First-principles data

## the gas-phase ion-pair formation e⁻ + SiI(NMe2)3 → Si(NMe2)3⁺ + I⁻ + e⁻
ωB97M-V//ωB97X-D3(BJ) results
remark: not checked against measurements
thermochemical threshold energy at 0 K: 5.46 eV

## otherwise H-covered Si(001)-2×1 with rebonded SB steps, reaction GeH3SiH3(g) → GeH3* + SiH3* (dissociative adsorption) at two neighbouring rebonded atoms at a step's foot (bare Si and bare Si), 4.73 nm² cell
transition-state theory on r2SCAN+rVV10 results
remark: this method missed its lab check on barriers
log10 of the rate constant of crossing the barrier in s⁻¹ (from the adsorbed state, 800 °C): 11.3
log10 of the rate constant of crossing the barrier in s⁻¹ (from the adsorbed state, 1000 °C): 11.5

## underdense amorphous InGaZnO4 of density 5.53 g/cm³, Ga atom (bonded to 4 O; 3.12 Å from the defect) at interstitial H (charge -1; as H on metal; nearest metals Ga at 1.6 Å, Zn at 1.7 Å, Ga at 3.1 Å, Ga at 3.1 Å and Ga at 3.1 Å)
HSE06 on r2SCAN geometries results
remark: such values missed their lab check; a learned potential made the glass; usually not the lowest form at this charge
quadrupole coupling C_Q of ⁷¹Ga: -20.2 MHz

## Ru(acac)3 adsorbed on 4H-SiC(0001), with one OH on each top Si atom, coverage 0.56 per nm², intact
r2SCAN+rVV10 results
remark: not checked against measurements; an idealized termination
adsorption energy (negative if bound): -0.72 eV

## beta-Si3N4 (space group P63/m, no. 176), C_N-H_i pair, charge -1, spin 1/2, on the N site with 3 Si at a mean 1.74 Å, about Cs symmetry, nucleus: N with 3 Si at 1.71 to 1.74 Å, 1.74 Å from the atom with the most spin, mean of 2 alike, the higher in isotropic coupling's size of 2 such
HSE results
remark: this charge is never the stable one
isotropic ¹⁴N hyperfine coupling a: 43.4 MHz
axial ¹⁴N hyperfine coupling b (A∥ = a + 2b): 1.55 MHz
quadrupole coupling eQVzz/h of ¹⁴N: -2.11 MHz
field-gradient asymmetry η: 0.14
net spin on the atom (in its Voronoi cell): 0.066 electrons
net s spin on the atom (in its PAW sphere): 0.013 electrons

## (101) surface of α-cristobalite SiO2 with a single-silanol density of 4.9 nm⁻², O atom (in HMgO; bonded to H and Mg; accepting an H bond from O) of the adsorbed product of the step O-Mg(C5H5)* + H2O → O-Mg(OH)* + CpH (earlier: MgCp2 binds at O-H and loses Cp as CpH), coverage 0.61 per nm²
r2SCAN ΔSCF on r2SCAN+rVV10 geometries results
remark: not checked against measurements; the product may have lower forms
core-level O 1s binding-energy shift (relative to O bonded to 2 H in gaseous H2O): -2.93 eV
initial-state part of the O 1s shift (relative to O bonded to 2 H in gaseous H2O): -0.96 eV
final-state (screening) part of the O 1s shift (relative to O bonded to 2 H in gaseous H2O): -1.97 eV

## free-standing wurtzite (P6_3mc) AlN(10-10) slab with 8 cation layers, bare
PBEsol on r2SCAN+rVV10 geometries results
remark: not checked against measurements
surface energy (mean of both faces): 2.35 J/m2
energy relative to the bulk wurtzite (P63mc) phase: 283.1 meV per cation
magnitude of the difference between its faces' vacuum levels: 0.00 eV

## monoclinic HfO2, space group P21/c, doped with aluminum (6.25% of cation sites) and containing 1.56% compensating oxygen vacancies, clamped to the polar phase's (001) plane at -1% biaxial strain, in its own lowest orientation, one quasi-random Hf30Al2O63 cell
GGA-PBEsol results
remark: not checked against measurements
energy relative to the polar Pca21 film: -45.5 meV per formula unit

## hydroxyl-covered anatase TiO2(001) with a terminal OH density of 4.7 × 10¹⁴ cm⁻², C atom (in C2H5S; bonded to 2 H, C and S) of the adsorbed product of the step OH* + EtSH → SEt* + H2O, coverage 0.78 per nm²
r2SCAN on r2SCAN+rVV10 geometries results
remark: the real surface's full reconstruction is left out; the product may have lower forms
Bader charge of C (ground state): -0.03 e
Bader charge of C (with the core hole, counting its charge): -1.05 e
adsorbate's gain of Bader electrons with the core hole (which overstates the charge transfer): 0.24

## the reaction Al(CH3)2Cl* → Al(CH3)Cl* + CH3* on Al-terminated RuAl(100)
rev-vdW-DF2 results
remark: this method puts whole depositions too far uphill
reaction energy (each species adsorbed separately): 0.43 eV

## amorphous phase of Co80Si20, melt-quenched, begun with parallel moments
GGA-PBEsol results
remark: a learned potential made the glass
rough share of the projected density of states at the Fermi level (on Co): 99 %
rough share of the projected density of states at the Fermi level (on Si): 1 %

## (0001)-oriented LaF3 surface, reaction La* + 3 F* + 2 SiI4(g) → La vacancy + LaFI2(g) + 2 SiFI3(g) at a top La atom (originally bonded to 9 F), 1.33 nm² cell
rev-vdW-DF2//r2SCAN+rVV10 results
remark: r2SCAN+rVV10 missed its lab check on which materials etch
overall reaction energy per atom removed: 4.60 eV

## CH3CH* ⟶ CH2CH* + H* dissociation on the mixed Ru/Si-terminated (110) facet of RuSi (CsCl type)
rev-vdW-DF2 results
remark: not checked against measurements
reaction energy (each species adsorbed separately): -0.16 eV

## amorphous HfO2 between TiN(001) electrodes with 5.2 more O per nm², Hf atom (bonded to 7 O at 2.07 to 2.24 Å and 1 N at 2.73 Å; bonded to the added O; 2.6 Å into the amorphous HfO2 from the electrode's outer plane) at interstitial O (1.8 Å into the amorphous HfO2 from the electrode's outer plane) in a stack
LAK ΔSCF on r2SCAN geometries results
remark: atoms' shifts narrowly missed their lab check; one small model of the interface; the stack has a lower, rebuilt form; includes a wider rearrangement of the stack; atoms move off their sites; the frozen core made Hf's shifts 21% too large in test molecules
core-level Hf 4f binding-energy shift (relative to the same atom without the defect): -0.16 eV

## amorphous In-Ga-Zn-O (In:Ga:Zn = 1:2:1), O atom (bonded to 2 Ga and 1 Zn; 2.76 Å from the defect) at interstitial H (charge +1; as a hydroxyl; nearest metals Ga at 2.4 Å, Zn at 2.7 Å, In at 2.7 Å, Ga at 2.8 Å and In at 3.0 Å)
LAK on r2SCAN geometries results
remark: such values missed their lab check; a learned potential made the glass
quadrupole coupling C_Q of ¹⁷O: 5.54 MHz

## HfO2 (space group Pca21, no. 29), F_O-V_Hf pair, in its lowest form at each charge
r²SCAN results
remark: not checked against measurements
lowest principal value of the elastic dipole (positive if it expands the crystal) (charge -3, Fermi level at the valence band top): 3.8 eV
middle principal value of the elastic dipole (positive if it expands the crystal) (charge -3, Fermi level at the valence band top): 12.5 eV
highest principal value of the elastic dipole (positive if it expands the crystal) (charge -3, Fermi level at the valence band top): 14.6 eV